DFT results

Calculations on the (110) surface plane of Zn4OS3 [P-43m, cubic] with r2SCAN yield a surface energy of 0.50 J/m².
With r2SCAN, we obtain for the (311) surface plane of HgY2O4 [Fd-3m, cubic] a surface energy of 1.08 J/m².
Calculations on the (111) surface of BiTeSe3 [P21/m] with r2SCAN+rVV10 (remark: perhaps lowered by a distortion) yield a surface energy of 0.19 J/m².
Calculations on the (112) surface plane of Ga8Tb3 [Immm, orthorhombic] with r2SCAN yield a surface energy of 0.97 J/m².